Formula, Case, Theory, Remark, Result
Ca-doped wurtzite ZnS with Ca on 16.7% of cation sites, "0 GPa, Zn40Ca8S48 quasirandom supercell, single configuration, one polar domain", HSE06, not checked against measurements, "piezoelectric coefficient e31 -0.20 C/m²; piezoelectric coefficient e15 -0.13 C/m²; substrate-clamped piezoelectric coefficient (e31,f) -0.51 C/m²"
polar orthorhombic (Pca21) Hf0.5Zr0.5O2 with Dy on 18.8% of the cation sites and compensating vacancies on 4.69% of the O sites, "mechanically free, single Hf13Zr13Dy6O61 SQS, monodomain, long axis as 1, polarization as 3, sign of P taken from the fluorite reference", PBEsol, not checked against measurements; the polar phase is strongly distorted; a more distorted form of the stress-free polar phase is lower, piezoelectric coefficient e31 0.49 C/m²; piezoelectric coefficient e32 -0.31 C/m²; piezoelectric coefficient e15 0.15 C/m²; piezoelectric coefficient e24 0.27 C/m²
polar orthorhombic (Pca21) Hf0.5Zr0.5O2 with La on 6.25% of the cation sites and compensating vacancies on 1.56% of the O sites, "film orientation (001), biaxial strain -3%, alloy model: one Hf15Zr15La2O63 SQS, domain state: single, tensor axes: 1 = long axis, 3 = P direction from the fluorite reference", PBEsol, not checked against measurements, piezoelectric coefficient e31 -0.46 C/m²; piezoelectric coefficient e32 -1.57 C/m²; piezoelectric coefficient e15 0.05 C/m²; piezoelectric coefficient e24 0.81 C/m²
"wurtzite Zn0.67Mg0.33O doped with Sc (4.17% of cation sites), charge-compensated by cation vacancies (2.08% of cation sites)", "0 GPa, Zn29Mg16Sc2O48 quasirandom supercell, single configuration, one polar domain", r2SCAN+rVV10, not checked against measurements, "piezoelectric coefficient e31 -0.58 C/m²; piezoelectric coefficient e15 -0.42 C/m²; substrate-clamped piezoelectric coefficient (e31,f) -1.84 C/m²"
"polar orthorhombic (Pca21) ZrO2 with Y on 12.5% of the cation sites and compensating vacancies on 3.12% of the O sites, with the dopants filling adjacent cation planes in turn, normal to the polar phase's b axis", "stress-free, Zr28Y4O62 cell, single domain, axis 1 the long one and 3 along the polarization as counted from fluorite", HSE06, not checked against measurements; the polar phase is strongly distorted, piezoelectric coefficient e31 -0.79 C/m²; piezoelectric coefficient e32 -1.05 C/m²; piezoelectric coefficient e15 -0.02 C/m²; piezoelectric coefficient e24 0.73 C/m²
La-doped wurtzite GaN with La on 33.3% of cation sites, "(0001) thin film under -3% biaxial strain, one quasirandom Ga32La16N48 supercell, monodomain state", LDA, not checked against measurements, "piezoelectric coefficient e31 -1.01 C/m²; piezoelectric coefficient e15 -0.80 C/m²; substrate-clamped piezoelectric coefficient (e31,f) -1.01 C/m²"